Calculated properties

We ran RPBE//rev-vdW-DF2 on breakdown of CCH2CHCCCHCHC already adsorbed on iridium (100) into CH2CHCCCHCHC* and adsorbed C (remark: not checked against measurements) and found that its energy of reaction with all species adsorbed separately is -0.29 eV.
We ran DFT (r2SCAN) on the P-vacancy pair (P_Si–Va_Si) in 4H-carborundum (space group P6_3mc) (h and k Si sites, moment 2 μB for q = +1 and 3 μB for q = 0, metastable structure for q = +1) (remark: the same atoms are lower as another defect; may be a broken-symmetry spin state; the spin is unsure; such energies were too low in their lab check) and found that its vertical emission energy for radiative electron capture at charge state +1 is 1.98 eV, its E_abs for electron photoemission to the conduction band from q = 0 (vertical) is 2.45 eV, its vertical emission energy for radiative capture of a hole by the defect in charge state 0 is 0.16 eV and its vertical photoionization energy for hole emission from charge state +1 is 0.63 eV.